SnSi$_9$ (space group #12), (110)-oriented surface
functional: r²SCAN
surface energy γ: 1.28 J m-2

Mo$_3$Ge$_2$Si$_4$ (space group #129), (001)-oriented surface
functional: r²SCAN
surface energy γ: 1.53 J m-2

CoRhGa2 (space group Fm-3m), (210) surface
functional: GGA-PBEsol
surface energy γ: 1.82 J m-2

Sr$_2$NiO$_4$ (space group #62), (101)-oriented surface
functional: r²SCAN
remark: may be polar
surface energy γ: 0.74 J m-2